formula  space group  theory  D_calc [g/cm³]  avg. NN distance rNN [Å]  lattice parameter a [Å]  c-axis lattice parameter [Å]  mean distance between the vanadium site and the 4 closest atoms [Å]
C6Si2V3W  #156  r²SCAN  5.683  1.919  3.124  16.07  1.947